First-principles data

A sulfur substitutional on nitrogen in beta-trisilicon tetranitride (site: N 2c (3-fold axis), charge state: +1, w/o free-carrier scattering, directional avg.) was studied in r²SCAN + T-matrix and Boltzmann transport (remark: this method missed its lab check on dopants that give free carriers; the defect's scattering is probably a little low; this method makes the pure crystal's conductivity far too high; a defect's relative effect may be much too large), where its threshold defect concentration (10% decrease in lattice thermal conductivity κ_lat, 300 K) equals 1e+19 cm^-3 and its threshold defect concentration (50% decrease in lattice thermal conductivity κ_lat, 300 K) equals 1.9e+20 cm^-3. An arsenic substitutional on gallium in rhombohedral IGZO (ZnInGaO4) (No. 160) (direction-averaged, ordered cell, neutral charge state) was studied in PBEsol (partly with r²SCAN force constants) + T-matrix and Boltzmann transport (remark: the same calculation in r2SCAN missed its lab check; the real, disordered material conducts heat much less well), where its threshold defect concentration (10% decrease in lattice thermal conductivity κ_lat, 300 K) equals 2.1e+19 cm^-3 and its threshold defect concentration (50% decrease in lattice thermal conductivity κ_lat, 300 K) equals 5.4e+20 cm^-3. Within r²SCAN + T-matrix and Boltzmann transport, a zinc substitutional on carbon in 4H-carborundum (No. 186) (4H structure, hexagonal C lattice site, charge-neutral, spin moment 2 μ_B, orientation-averaged) (remark: this method missed its lab check; leaves out scattering by the defect's spin or reorientation; may not be converged in the phonon mesh) is found to have a threshold defect concentration (10% decrease in lattice thermal conductivity κ_lat, 300 K) of 9.9e+17 cm^-3 and a threshold defect concentration (50% decrease in lattice thermal conductivity κ_lat, 300 K) of 2.4e+19 cm^-3. Within r²SCAN + T-matrix and Boltzmann transport, magnesium on a lattice site in cubic carbon (C) (No. 227) (defects of charge -2, ignoring scattering from mobile carriers) (remark: this method missed its lab check on dopants that give free carriers) is found to have a threshold defect concentration (10% decrease in lattice thermal conductivity κ_lat, 300 K) of 1.5e+18 cm^-3 and a threshold defect concentration (50% decrease in lattice thermal conductivity κ_lat, 300 K) of 2.3e+19 cm^-3. Within PBEsol (partly with r²SCAN force constants) + T-matrix and Boltzmann transport, a beryllium substitutional on zinc in zinc(II) oxide (ZnO) (neutral defect, directionally averaged) (remark: the same calculation in r2SCAN missed its lab check) is found to have a threshold defect concentration (10% decrease in lattice thermal conductivity κ_lat, 300 K) of 4.5e+19 cm^-3 and a threshold defect concentration (50% decrease in lattice thermal conductivity κ_lat, 300 K) of 5.5e+20 cm^-3. Within r²SCAN + T-matrix and Boltzmann transport, a molybdenum substitutional on aluminum in aluminium arsenide (AlAs) (q = +1, 2 unpaired spins, without phonon-carrier scattering) (remark: this method missed its lab check on dopants that give free carriers; the defect's scattering is probably a little low; leaves out scattering by the defect's spin or reorientation) is found to have a threshold defect concentration (10% decrease in lattice thermal conductivity κ_lat, 300 K) of 4.1e+18 cm^-3 and a threshold defect concentration (50% decrease in lattice thermal conductivity κ_lat, 300 K) of 5.8e+19 cm^-3. Within r²SCAN + T-matrix and Boltzmann transport, Co on Si's site in diamond cubic Si (Fd-3m) (neutral, 1 unpaired electron) (remark: this method missed its lab check; leaves out scattering by the defect's spin or reorientation; rough, as its electronic state depends on the k-points) is found to have a threshold defect concentration (10% decrease in lattice thermal conductivity κ_lat, 300 K) of 6.9e+17 cm^-3 and a threshold defect concentration (50% decrease in lattice thermal conductivity κ_lat, 300 K) of 2.2e+19 cm^-3. A sulfur substitutional on oxygen in m-hafnium dioxide (threefold-coordinated O site, neutral charge state, S relaxed off-site, directionally averaged) was studied in r²SCAN + T-matrix and Boltzmann transport (remark: this method missed its lab check; the host's anharmonic force constants fit less well than usual), where its threshold defect concentration (10% decrease in lattice thermal conductivity κ_lat, 300 K) equals 5.8e+19 cm^-3 and its threshold defect concentration (50% decrease in lattice thermal conductivity κ_lat, 300 K) equals 9.4e+20 cm^-3.